Calculations on a surface Ir atom (bonded to 9 Ir, and to Cl of the adsorbate; 1.2 Å below the adsorbate-free surface's top heavy atom) beside intact adsorbed SiMeCl3 on Ir(111)-(2×2)-O (θ = 1/4, fcc sites) (adsorbed at an areal density of 0.98/nm²) with RPBE ΔSCF on r²SCAN+rVV10 geometries (remark: its lab check passed, but had no case like this; at best metastable, as a reacted form is lower) yield a core-level Ir 4f7/2 binding energy (from the Fermi level, calibrated to one measured line) of 60.26 eV and a core-level Ir 4f7/2 binding-energy shift (relative to the substrate's own line) of -0.54 eV.